- (111)-oriented germanium in which every top surface atom carries one F atom, etch step (*Ge)GeF3 + H2O(g) → *GeH + GeF3(OH)(g) (H2O breaking the last Ge-Ge back bond; once the site has reacted with 2 F2), 1.25 nm² cell: HSE06-D3(BJ)//r2SCAN+rVV10 (remark: r2SCAN+rVV10 missed its lab check on barriers; a higher saddle may lie on the way; an adsorbed atom starts beneath the surface; other bonds change too) intrinsic activation barrier (referenced to the adsorbed reactants) 0.83 eV, ΔE‡ measured from the separated reactants 0.23 eV, largest forward energy span between any two states of the reaction profile, including desorption 0.83 eV
- adsorbate-free AlN(11-20), reaction Ga(C2H5)3(g) → Ga(C2H5)2* + C2H5* (dissociative adsorption; Ga(C2H5)2 goes to the N atom and C2H5 to the Al atom) at two bonded surface atoms (bare Al and bare N), 1.07 nm² cell: r2SCAN+rVV10 (remark: this method missed its lab check on barriers; a lower path may exist) transition-state energy above the adsorbed reactants 0.50 eV, E(TS) − E(separated reactants) -2.28 eV, reverse activation barrier E_a,r 0.06 eV